DFT results

## Br2ICl (C2/m), +3% biaxial strain in the (001) plane, other dimensions held
r2SCAN+D3(BJ) results
remark: doubtful: it relaxed to a cell whose proportions differ from the given one's by over 8%
calculated minimum direct band gap: 1.370 eV

## Co$_{3}$NiSi$_{8}$ (cobalt nickel silicide) (Pm$\bar{3}$m), +1.5% biaxial strain in the (110) plane
PBEsol results
density of states within about 0.4 eV of the Fermi energy: 0.300 states/eV per atom
energy difference ΔE with respect to the unstrained lattice: 5.939 meV per atom
average in-plane stress (tensile positive): 4.768 GPa